Computed values

Formula	Space group	Case	Method	Remark	Result	expt.
Y6TaO12	R-3, no. 148	-	DFT (r2SCAN)	-	density of states within about 0.4 eV of the Fermi level 0.534 states/eV per atom	-
Ti5S4Se6	Cm, no. 8	Cm configuration, 50% heteroatomic pairs	rev-vdW-DF2	-	density of states within about 0.4 eV of the Fermi level 0.337 states/eV per atom; energy relative to the C2/m order with 53% unlike pairs 0.787 meV/atom	-
Pt2Pd8MgInGe2	I4/mmm	-	BLYP	-	density of states within about 0.4 eV of the Fermi level 0.556 states/eV per atom	-
Ba2FeCu3Ga10	Cm, no. 8	P = 2.5 GPa	hybrid DFT (HSE06)	-	density of states within about 0.4 eV of the Fermi level 0.260 states/eV per atom	-
Ti2Se3Te	P-6m2, no. 187	+2.4% strain applied along the [0001] axis	HSE06+D3(BJ)	-	density of states within about 0.4 eV of the Fermi level 0.282 states/eV per atom	-
TaMoCo4	P-3m1, no. 164	-	DFT (PBEsol)	doubtful: two programs disagree under PBEsol	density of states within about 0.4 eV of the Fermi level 1.496 states/eV per atom; largest spin moment on one atom 0.249 μB	-
Sr2Fe2O5	Pbcm	-0.8% uniaxial strain along [010]	DFT (PBEsol)	-	density of states within about 0.4 eV of the Fermi level 0.443 states/eV per atom; spin polarisation near the Fermi level -36.33 %; largest spin moment on one atom 3.298 μB; energy relative to the unstrained cell 0.343 meV/atom; uniaxial stress, positive in tension -0.953 GPa	unstrained Sr2Fe2O5 (Pnma): ordered moment = 4.5 μB (for Fe, 77 K)
Ni5InCu4Bi2	Cm, no. 8	-	DFT (PBEsol)	-	density of states within about 0.4 eV of the Fermi level 0.580 states/eV per atom	-
Al6AsS4	Cmcm, no. 63	-	hybrid DFT (HSE06)	-	density of states within about 0.4 eV of the Fermi level 0.175 states/eV per atom	-
Fe9Co2Pd	P4/mmm, no. 123	-	DFT (PBEsol)	-	density of states within about 0.4 eV of the Fermi level 0.808 states/eV per atom; spin polarisation near the Fermi level -21.86 %; shear modulus (Hill average) 88.77 GPa; Young's modulus (Hill average) 232.6 GPa; elastic constant C11 330.9 GPa; elastic constant C12 90.69 GPa	-
VPtS3Se	P3m1	spins alternating (10-10) planes	r2SCAN+D3(BJ)	-	density of states within about 0.4 eV of the Fermi level 0.389 states/eV per atom; largest spin moment on one atom 1.237 μB; energy relative to the ferromagnetic start 58.92 meV per V atom	-
CrSnO2	P63/mmc, no. 194	up-up-down-down spin configuration	hybrid DFT (HSE06)	-	density of states within about 0.4 eV of the Fermi level 0.073 states/eV per atom; largest spin moment on one atom 2.911 μB; energy relative to the parallel start 0.219 meV per Cr atom	-
K2TaAlO6	P4/mmm	P4/mmm order with 33% unlike pairs	hybrid DFT (HSE06)	doubtful	density of states within about 0.4 eV of the Fermi level 0.407 states/eV per atom	-
InGa2Sb3As6	P3m1, no. 156	in the unit cell of InGa2Al3As6	AM05	-	density of states within about 0.4 eV of the Fermi level 0.394 states/eV per atom	-
InCrO2	C2/m	-1.5% biaxial strain in the (010) plane	DFT (r2SCAN)	-	density of states within about 0.4 eV of the Fermi level 0.044 states/eV per atom; largest spin moment on one atom 2.821 μB; energy relative to the unstrained cell 7.182 meV/atom; mean in-plane stress, positive in tension -5.954 GPa	-
ZrNb2Mn3	I4/mmm	-	BEEF-vdW	-	density of states within about 0.4 eV of the Fermi level 0.780 states/eV per atom; spin polarisation near the Fermi level -7.47 %; largest spin moment on one atom 0.122 μB	-